PBEsol ΔSCF on r2SCAN+rVV10 geometries gives a surface Ta atom (bonded to 5 N, and to O of the adsorbate; 0.6 Å below the adsorbate-free surface's top heavy atom) beside intact adsorbed AlMe2(OiPr) on bare cubic TaN(100), distorted (coverage 0.65 per nm²) (remark: its lab check passed, but had no case like this; the thin slab distorts; the surface is metastable, as it has a lower form; the slab is probably too thin, so it may be 0.4 eV off) a Ta 4f7/2 relative binding energy (substrate line set to zero) of -0.07 eV.

r2SCAN ΔSCF on r2SCAN+rVV10 geometries predicts that a Ta atom (in C8H24N4Ta; bonded to 4 N, and to 2 O of the surface) of the adsorbed product of the step O-H* + Ta(NMe2)5 → O-Ta(NMe2)4* + HNMe2 on hydroxyl-terminated monoclinic HfO2 (-111) (terminal OH: 2.3 nm⁻², bridging OH: 2.3 nm⁻², H2O: 2.3 nm⁻²) (coverage 0.76 per nm²) (remark: not checked against measurements; the product may have lower forms; less sure for a transition metal in a compound) has a Ta 4f7/2 CLS relative to Ta with 5 N neighbors in gaseous Ta(N(CH3)2)5 of 0.82 eV, an initial-state part of the Ta 4f7/2 shift (relative to Ta bonded to 5 N in gaseous Ta(NMe2)5) of 1.69 eV and a final-state (screening) part of the Ta 4f7/2 shift (relative to Ta bonded to 5 N in gaseous Ta(NMe2)5) of -0.87 eV.